First-principles data

- ScHfS (space group P4/nmm): GGA-PBEsol calculated band gap E_g 0.00 eV
- AlSbSeZn (space group R3m): DSH calculated band gap E_g 1.21 eV